Calculated properties

hexagonal GaInMg2Sc2 (space group P-6m2); DFT (r2SCAN); theoretical band gap 0.00 eV
trigonal Nb2PuRb3O8 (space group P-3m1); DFT (r2SCAN); theoretical band gap 0.83 eV